Computed values

When a single iridium adatom on the silicon (100)-(2×1) surface with one fluorine atom bonded to every dimer atom (including any reaction with the surface) is calculated with HSE06+D3(BJ)//r2SCAN+rVV10 (remark: the same calculation in r2SCAN+rVV10 missed its lab check; an atom lies within the surface; it reacts with the surface, and a lower structure may well be missing), the binding energy against the free atom (positive if bound) is 5.65 eV.
When an isolated Pt adatom on TiN(111) with O adsorbed at full coverage on the would-be N sites of the next layer (unreacted with the surface) is calculated with PBEsol (remark: the same calculation in r2SCAN+rVV10 missed its lab check; rests on an intact structure that is metastable against reacting with the surface; the program warned about an electronic state; an idealized termination), the binding energy against the free atom (positive if bound) is 2.03 eV.